Calculated properties

| Compound | Symmetry | System | Theory | Remark | Result |
|---|---|---|---|---|---|
| Co2Yb | Fd-3m, No. 227 | substitutional Ti impurity at the Yb site, 12.5% Ti | GGA-PBEsol | - | ΔV_atom/V_atom -2.158 % |
| (11-20)-oriented C2SiTi surface | P3m1, No. 156 | 6.5 Å film | WC | - | electron affinity (EA) 3.17 eV |
| Co3FeNi12 | Amm2, No. 38 | - | HSE | doubtful: it includes the strain energy of another functional's geometry | heat of formation -0.12 eV per atom |
| (100)-oriented Al3Ni5 surface | Pbam, No. 55 | 9.9 Å film | GGA-PBEsol | - | surface energy γ 2.43 J m-2 |
| Np2Pt2In | P4/mbm | (100) surface, 7.6 Å film | r²SCAN | not the ground state | net spin moment 1.65 μB/atom |
| Hf6AgSb2 | - | (10-10) film, about 13 Å thick (on the ordered crystal's own axes), with Zr for the outermost Hf | GGA-PBEsol | - | mean nearest-neighbour distance 2.833 Å; vertical distance between the top and bottom atoms 11.58 Å; shortest interatomic distance between a substituted site and the remainder of the film 2.952 Å |
| AsHfSbZr | P-6m2, No. 187 | neutral Hf-site vacancy, 32-atom cell, from the pure elements | optB88-vdW | doubtful: it includes the strain energy of another functional's geometry | E_form 1.90 eV |
| ilmenite-type O3SiZn | R-3, No. 148 | substitutional Ta impurity at the Zn site, 1 in 8 | PBEsol+SOC | - | total spin magnetic moment of the cell 2.904 μ_B; maximum local spin moment 1.579 μ_B; highest atom-resolved orbital moment mL in absolute value 0.178 μ_B |